Calculated properties

Formula & Space group & Theory & Formation energy from the elements [eV/atom] \\
\hline
Au$_2$SbTe & No. 38 & MACE-MPA-0 (machine-learned potential) & -0.04 \\